First-principles data

moganite (SiO2) (C2/c), +2% uniaxial strain along [001], other dimensions held
functional: DFT-PBEsol
conduction-band effective mass: 0.51 m₀
measured: SiO2 (amorphous): electron mass = 0.5 m_e (film, tunnelling effective mass, thermally grown thin oxide, Fowler-Nordheim tunnelling)

CdHgSe2 (R3m), -1% biaxial strain in the (0001) plane
functional: PBE+D3(BJ)
V/N: 29 Å³/atom